Computed values

DFT-r2SCAN run on MnTiF6 (manganese hexafluorotitanate) (Fm-3m), F-site O, substituted fraction x = 1/24 finished: total magnetic moment per cell = 19 Bohr magnetons, maximum local spin moment = 4.381 Bohr magnetons
DFT-PBEsol run on Ta4Ru3Al (P4/mmm) finished: heat of formation = -0.23 eV per atom
SCAN+rVV10 run on Cu2Ti (Cmcm) (remark: doubtful: it includes the strain energy of another functional's geometry) finished: heat of formation = -0.16 eV per atom
DFT-HSE06 run on CuGaTe2 (copper gallium telluride) (P3m1), Te-site I (next to 3 Cu and 1 Ga), substituted fraction x = 1/18 (remark: doubtful: the average over energy may be far from the value at the Fermi level itself, and can even change the other way) finished: electronic DOS in a window of about ±0.4 eV centered on the Fermi energy = 0.118 states/eV per atom
r2SCAN+rVV10 run on CoAuO2 (R-3m), neutral Au antisite on the Co site, 28 atoms per supercell, pure elements as reference finished: ΔE_f = 5.98 eV
DFT-HSE06 run on Zn2Ag2MgSr (P-3m1), (11-20)-oriented surface, 9.0 Å thick film (remark: doubtful: it includes the strain energy of another functional's geometry) finished: surface energy = 0.80 J m-2
WC run on Ga4CdP4S (Cm), Ga-site Hg (site 2 of 4), substituted fraction x = 1/12 (remark: doubtful: it includes the strain energy of another functional's geometry) finished: substitution energy = 1.84 eV
HISS run on AgAu2Mg2 (P4/mbm) finished: electronic DOS in a window of about ±0.2 eV centered on the Fermi energy = 0.268 states/eV per atom